Computed values

isolated Bi adatom at the B-type step (triangular microfacet) on Ru(0001) | RPBE (remark: the same calculation in r2SCAN+rVV10 missed its lab check on barriers) | Ed on the upper terrace (hop mechanism): 0.159 eV | Ea for hopping along the step foot: 0.399 eV | step-edge crossing barrier for a downward hop, referenced to the adatom at the upper edge: 0.593 eV | ΔEES for the hopping mechanism, ETS(descent) − ETS(terrace): 0.492 eV | step-edge exchange barrier for downward transport, referenced to the adatom at the upper edge: 1.050 eV | ES barrier for descent by exchange, E_saddle(step) − E_saddle(terrace): 0.949 eV
amorphous In-Ga-Zn oxide (In:Ga:Zn = 3:2:1), Ga atom (bonded to 4 O at 1.82 to 1.85 Å), defect-free, quenched sample 6 | r2SCAN meta-GGA (remark: such values missed their lab check; a learned potential made the glass) | quadrupole interaction constant C_Q of the ⁷¹Ga nucleus: 15.8 MHz | EFG tensor asymmetry: 0.50
(0001) surface of β-Si3N4 terminated by Cl (6.0 nm⁻²) and NH (6.0 nm⁻²), etch step (*N)2(*NH)SiCl + HF(g) + HF(g) → (*N)(*NH)SiClF + *NH + HF(g) (HF breaking the Si-N back bond (to *N), with a second HF as the proton's relay), periodic slab with a lateral area of 1.50 nm² | r²SCAN+rVV10 | final-state length of the newly formed Si–F bond: 1.59 Å | final-state length of the newly formed N–H bond: 1.02 Å
4H-SiC (P63mc, #186), C_Si–S_C complex, 4H polytype, charge +1, spin 1/2, on the hexagonal site of C and the quasi-cubic site of Si, about Cs symmetry, nucleus: Si with 4 C at 1.87 to 1.90 Å, 2.63 Å from the atom with the most spin | DD-PBE0 on HSE06 geometries (remark: the isotropic part lacks core polarization) | A_iso(²⁹Si): -33.7 MHz | axial component b of the ²⁹Si hyperfine tensor (A∥ = a + 2b): -2.05 MHz
gas-phase protolysis Ir(EtCp)(CO)2 + HI → IrI(CO)2 + EtCpH, EtCpH: 1-ethylcyclopentadiene | transition-state theory with Eckart tunneling on PBE0-D3(BJ)//ωB97X-D3(BJ) (remark: the same calculation in ωB97M-V missed its lab check on rates) | log10 of the high-pressure-limit rate constant (cm³ molecule⁻¹ s⁻¹) at 100 °C: -25.1 | log10 of the high-pressure-limit rate constant (cm³ molecule⁻¹ s⁻¹) at 200 °C: -22.8 | log10 of the high-pressure-limit rate constant (cm³ molecule⁻¹ s⁻¹) at 300 °C: -21.2 | log10 of the high-pressure-limit rate constant (cm³ molecule⁻¹ s⁻¹) at 400 °C: -20.1
amorphous Ga-Zn oxide (Ga:Zn = 5:1), O atom (bonded to 2 Ga and 1 Zn; 3.25 Å from the defect) at an O vacancy (charge +2; the missing O was bonded to 3 Ga; nearest metals Ga at 2.2 Å, Ga at 2.3 Å, Ga at 2.4 Å, Ga at 2.9 Å and Ga at 3.3 Å) | HSE06 on r²SCAN geometries (remark: such values missed their lab check; a learned potential made the glass) | oxygen-17 quadrupolar coupling C_Q: 5.51 MHz
GaMe3 adsorbed on hydroxylated α-Al2O3(1-102), with 4.1 terminal OH and 4.1 bridging OH per nm², non-dissociative adsorption, θ = 0.82 nm⁻² | RPBE-D3//r²SCAN+rVV10 (remark: not checked against measurements) | adsorption energy E_ads (negative = exothermic): -1.04 eV
single Na atom adsorbed on the H-passivated Si(100)-2×1 surface with one H per dimer atom | r²SCAN+rVV10 (remark: may depend on the cell and k-mesh) | nearest-neighbour distance to H at the preferred adsorption site: 2.70 Å | height h at the preferred adsorption site, above the top atom of the clean surface: -0.47 Å | absolute Hirshfeld spin moment of the adatom at its most stable site: 0.00 μB
β-Ga2O3 (C2/m), Ca on Ga's site next to a vacancy of O, charge +3, spin 1, on the Ga site with 4 O at a mean 1.84 Å and the O site with 3 Ga at a mean 1.91 Å, about C1 symmetry, nucleus: Ga with 4 O at 1.81 to 1.91 Å, 1.91 Å from the atom with the most spin, mean of 2 alike | PBEsol on HSE06 geometries | ⁶⁹Ga nuclear quadrupole coupling eQV_zz/h: 25.9 MHz | Voronoi spin population of the atom: -0.005 electrons
free-standing HfO2 slab (parent phase: monoclinic P21/c, orientation: (-111), cation layers: 6), with 2 H2O taken up on each face, doped with 2 N for O and 1 O vacancy per 44 Å² cell, dopants in the middle layers | PBEsol on r²SCAN+rVV10 geometries (remark: not checked against measurements) | energy to dissolve nitrogen, consuming NH3 and producing H2O: 2.988 eV per N
diamond-cubic Ge, Co_Ge, at the measured lattice, charge -2, spin 3/2, about Td symmetry, nucleus: Ge with 4 Ge at 2.44 to 2.45 Å, 6.18 Å from the atom with the most spin, mean of 12 alike | DD-PBE0 on HSE06 geometries (remark: the isotropic part lacks core polarization) | isotropic component of the germanium-73 hyperfine tensor: -3.95 MHz | ⁷³Ge anisotropic hf coupling A_aniso (A∥ = A_iso + 2A_aniso): -0.26 MHz
SiO2 on the basal planes of 4H-SiC, C atom (bonded to 1 B at 1.64 Å and 3 Si at 1.90 to 1.91 Å; bonded to the added B; 1.3 Å into the 4H-SiC from the interface at the Si face (0001) of 4H-SiC) at a Si dangling bond (backed by three C) with B in place of the Si (charge 0; 1.2 Å into the 4H-SiC from the interface at the Si face (0001) of 4H-SiC) in a stack | HSE06 ΔSCF (remark: atoms' shifts narrowly missed their lab check; one small model of the interface) | C 1s XPS peak shift toward higher binding energy relative to the mean line inside defect-free 4H-SiC: 0.19 eV
polar orthorhombic (Pca21) Hf0.25Zr0.75O2 with Y on 6.25% of the cation sites and compensating vacancies on 1.56% of the O sites, stress-free, one quasi-random Zr23Hf7Y2O63 cell | DFT-LDA | a lattice parameter: 5.215 Å | unit-cell edge b: 5.022 Å | c-axis lattice constant: 5.051 Å
the reaction RuCl2(CO)3* → RuCl(CO)3* + Cl* on Ru/Si-terminated CsCl-type RuSi(110) precovered with 3.1 N(CH3)2 per nm², 0.97 nm² cell | optB88-vdW//rev-vdW-DF2 (remark: the same calculation in rev-vdW-DF2 missed its lab check on clean surfaces' barriers; the barrier may be too high, as the path starts above the reactants' lowest state; the surface itself rearranges) | saddle-point energy with respect to the gaseous reactant: -2.11 eV | TS energy shift, covered minus clean surface, gas-referenced: 0.71 eV
HfSiO4 (I41/amd), La on Hf's site next to Ti on Hf's site, charge +1, spin 1, about C1 symmetry, nucleus: La with 8 O at 2.31 to 2.46 Å, part of the defect, 4.83 Å from the atom with the most spin | HSE06 hybrid DFT (remark: the isotropic part lacks core polarization) | ¹³⁹La Fermi contact hyperfine coupling: 11.5 MHz | b(¹³⁹La) (A∥ = a_iso + 2b): -3.59 MHz
zinc-blende Si0.5Ge0.5, V_Ge–H_i complex, chemically ordered alloy, total spin moment of 1 μ_B in the 0 charge state and 0 μ_B in the -1 charge state | r2SCAN meta-GGA (remark: the same atoms are lower as another defect; the spin is unsure; a lower electronic state was found; from an extrapolated curve; such values missed their lab check) | structural relaxation energy of the q = 0 state from the atomic positions of the q = -1 state: 0.25 eV | Huang–Rhys factor in charge state 0, starting from the geometry of charge state -1: 20
N on O's site in amorphous In-Ga oxide (In:Ga = 1:5), at an O site originally bonded to Ga at 1.84 Å, Ga at 1.91 Å, Ga at 1.95 Å | r2SCAN meta-GGA (remark: a learned potential made the glass; not checked against measurements, and a related check on crystals missed; one site in one model) | (+/−) defect level above the top of the valence band: 0.76 eV
interstitial B at the coincidence interface of Si-terminated NiSi2(111) with O-terminated α-quartz SiO2(0001), one solute atom per 0.88 nm², matched at 7:4 surface cells, rotated by 19.1°, SiO2 strained by 2.4% and 2.4% | r2SCAN meta-GGA (remark: this method missed its lab check; an idealized interface, with no sites tried inside the SiO2; the partner has distorted; may depend strongly on the coverage; the conductor would break within itself first; the bare oxygen-rich face may have a lower form) | Rice-Wang ΔW_sep per solute, solute retained on the cleaved NiSi2 surface (< 0 embrittling): -0.77 eV | W_sep(segregated) − W_sep(clean) per unit area, solute on the NiSi2 fracture surface: -0.14 J/m²
SiH2Cl2/Cu(110), clean surface, coverage 0.93 per nm², reacted: split into SiH2Cl (on Cu) and Cl (on Cu), 1 Si-Cl bond opened | r²SCAN+rVV10 (remark: this method missed its lab check; other products may be lower) | reactive adsorption energy relative to the gas-phase molecule (negative = exothermic): -2.12 eV
HfAl2O5 in non-crystalline form, reaction Hf-O + HCl → Hf-Cl + H-O of one molecule with one Hf-O bond, one reaction site selected for a low transition state, bond length 2.3 Å, 7 O on the attacked Hf, 2 Al and 1 Hf on the leaving O, angles to that bond at O of 99° and 128° | r²SCAN+rVV10 (remark: this method missed its lab check on reaction energies; a learned potential made the glass; other bonds change too; the search is unsure in glasses with a metal; the molecule falls apart with no barrier; the attacked bond doesn't fully break; includes a lasting rearrangement of the glass) | ΔE_rxn (vs. free molecule + empty glass, negative = favourable): -0.43 eV
In at the fcc Rh Σ5 (310)[001] symmetric tilt GB, solute coverage of one atom per 0.91 nm² | RPBE (remark: the same calculation in r2SCAN missed its lab check) | lowest segregation energy, referenced to a substitutional site in bulk Rh (negative values favour segregation): -0.68 eV
V_O in a-In-Ga-Zn-O (In:Ga:Zn = 2:1:1), average over sites | HSE06 + transition-state theory with r²SCAN prefactors (remark: a learned potential made the glass; not checked against measurements; leaves out hops that are too fast for the theory, which lowers the mean) | log10(k/s⁻¹) for the lowest-barrier vacancy jump at 250 °C, q = +2: 6.8 | log10(k/s⁻¹) for the lowest-barrier vacancy jump at 400 °C, q = +2: 8.2
a-InGaO (In:Ga = 1:1), O atom (bonded to 1 In and 2 Ga; 3.71 Å from the defect) at interstitial H (charge +1; as a hydroxyl; nearest metals Ga at 2.3 Å, Ga at 2.4 Å, Ga at 2.7 Å, Ga at 2.8 Å and In at 2.9 Å) | LAK on r²SCAN geometries (remark: such values missed their lab check; a learned potential made the glass) | oxygen-17 quadrupolar coupling C_Q: 5.49 MHz
Ta (P42/mnm), interstitial H, under 1 bar of H2, if no compound forms | r2SCAN meta-GGA (remark: beyond the dilute limit, so only a formal value) | common logarithm of the equilibrium H-to-host atom ratio in solid solution at 100 °C: 4.1 | common logarithm of the equilibrium H-to-host atom ratio in solid solution at 400 °C: 0.5 | common logarithm of the equilibrium H-to-host atom ratio in solid solution at 800 °C: -1.1